Calculated properties

single N adatom on the Rh(100) surface | PBEsol (remark: not checked against measurements) | adsorption energy relative to the free atom (negative = bound): -6.252 eV
single F adatom on the W(211) surface | r2SCAN+rVV10 (remark: not checked against measurements; the program warned about an electronic state; the slab's magnetism may be an artefact) | adsorption energy relative to the free atom (negative = bound): -5.956 eV
a single Ni adatom on Ru(0001) under 1.5% of biaxial tension | r2SCAN+rVV10 (remark: this method missed its lab check on metal adatoms) | adsorption energy relative to the free atom (negative = bound): -4.130 eV
isolated Ir adatom on Pt(111) under 1.5% biaxial tensile strain | r2SCAN+rVV10 (remark: this method missed its lab check on metal adatoms; functionals disagree on its spin; the slab's magnetism may be an artefact) | adsorption energy relative to the free atom (negative = bound): -5.337 eV
single In adatom on the Ir(111) surface | r2SCAN+rVV10 (remark: this method missed its lab check on metal adatoms) | adsorption energy relative to the free atom (negative = bound): -3.669 eV
single W adatom on Mo(110) with 0.25 ML Ag substituted into the top layer | PBEsol (remark: the same calculation in r2SCAN+rVV10 missed its lab check on metal adatoms; the adatom is metastable, as it's lower once it enters or rearranges the surface; the added element's arrangement is assumed) | adsorption energy relative to the free atom (negative = bound): -7.395 eV